{"compound": "Ni5Ge (100)", "space_group": "Cmmm, no. 65", "system": "10.6 Å thin film", "method": "DFT (r2SCAN)", "mean distance to the nearest neighbour [Å]": 2.431, "distance between the film's outermost nuclei [Å]": 8.977, "shortest distance between two atoms [Å]": 2.401}
{"compound": "CsCuS (100)", "space_group": "Cmcm, no. 63", "system": "5.3 Å thin film", "method": "hybrid DFT (HSE06)", "mean distance to the nearest neighbour [Å]": 2.555, "distance between the film's outermost nuclei [Å]": 3.756, "shortest distance between two atoms [Å]": 2.160}
{"compound": "TaNiCu (11-20)", "space_group": "P-6m2, no. 187", "system": "10.3 Å thin film", "method": "DFT (r2SCAN)", "mean distance to the nearest neighbour [Å]": 2.476, "distance between the film's outermost nuclei [Å]": 8.562, "shortest distance between two atoms [Å]": 2.369}
{"compound": "In3GaP4 (100)", "space_group": "I-42m, no. 121", "system": "5.8 Å thin film", "method": "hybrid DFT (HSE06)", "mean distance to the nearest neighbour [Å]": 2.451, "distance between the film's outermost nuclei [Å]": 5.569, "shortest distance between two atoms [Å]": 2.241}
{"compound": "Ba6Sr8Ca (0001)", "space_group": "R-3, no. 148", "system": "8.5 Å thin film", "method": "DFT (r2SCAN)", "mean distance to the nearest neighbour [Å]": 4.097, "distance between the film's outermost nuclei [Å]": 6.812, "shortest distance between two atoms [Å]": 4.033}
{"compound": "GeSi5C2 (11-20)", "space_group": "P3m1, no. 156", "system": "6.7 Å thin film", "method": "DFT (r2SCAN)", "mean distance to the nearest neighbour [Å]": 1.987, "distance between the film's outermost nuclei [Å]": 6.555, "shortest distance between two atoms [Å]": 1.810}
{"compound": "Ni5Si", "space_group": "Pmmn", "system": "(001) surface, 9.8 Å film", "method": "DFT (r2SCAN)", "mean distance to the nearest neighbour [Å]": 2.378, "distance between the film's outermost nuclei [Å]": 8.370, "shortest distance between two atoms [Å]": 2.353}
{"compound": "Ho2CF2", "system": "(11-20) surface slab, approx. thickness 7 Å, Er instead of the outermost Ho", "method": "DFT (PBEsol)", "mean distance to the nearest neighbour [Å]": 2.246, "height between the outermost atoms [Å]": 5.528, "distance from a replaced site to the nearest atom of the rest of the film [Å]": 2.178}
{"compound": "Ir7Rh3", "space_group": "C2/m", "system": "(100) surface, 13.5 Å film", "method": "DFT (r2SCAN)", "mean distance to the nearest neighbour [Å]": 2.635, "distance between the film's outermost nuclei [Å]": 11.97, "shortest distance between two atoms [Å]": 2.600}
{"compound": "Ca2LaBiO6", "space_group": "R-3", "system": "(11-20) surface, 12.0 Å film", "method": "hybrid DFT (HSE06)", "mean distance to the nearest neighbour [Å]": 2.143, "distance between the film's outermost nuclei [Å]": 10.60, "shortest distance between two atoms [Å]": 1.987}
{"compound": "Zr2RuPd (110)", "space_group": "P4/mmm, no. 123", "system": "9.1 Å thin film", "method": "DFT (r2SCAN)", "mean distance to the nearest neighbour [Å]": 2.740, "distance between the film's outermost nuclei [Å]": 7.044, "shortest distance between two atoms [Å]": 2.627}
{"compound": "AgCuSn", "space_group": "F-43m", "system": "(110) surface, 6.4 Å film", "method": "DFT (r2SCAN)", "mean distance to the nearest neighbour [Å]": 2.613, "distance between the film's outermost nuclei [Å]": 4.314, "shortest distance between two atoms [Å]": 2.600}
{"compound": "Hf2PtAu (001)", "space_group": "P2_1/m, no. 11", "system": "12.6 Å thin film", "method": "DFT (r2SCAN)", "mean distance to the nearest neighbour [Å]": 2.709, "distance between the film's outermost nuclei [Å]": 11.50, "shortest distance between two atoms [Å]": 2.628}
{"compound": "Ba2CaTaO6", "space_group": "C2/m", "system": "(010) surface, 5.9 Å film", "method": "DFT (PBEsol)", "mean distance to the nearest neighbour [Å]": 2.121, "distance between the film's outermost nuclei [Å]": 4.923, "shortest distance between two atoms [Å]": 1.881}
{"compound": "Cd3O2Cl2 (001)", "space_group": "P2_1/c, no. 14", "system": "14.9 Å thin film", "method": "DFT (r2SCAN)", "mean distance to the nearest neighbour [Å]": 2.277, "distance between the film's outermost nuclei [Å]": 14.08, "shortest distance between two atoms [Å]": 2.032}
{"compound": "Mg4Au3As (10-10)", "space_group": "R-3m, no. 166", "system": "4.0 Å thin film", "method": "DFT (PBEsol)", "mean distance to the nearest neighbour [Å]": 2.699, "distance between the film's outermost nuclei [Å]": 3.748, "shortest distance between two atoms [Å]": 2.594}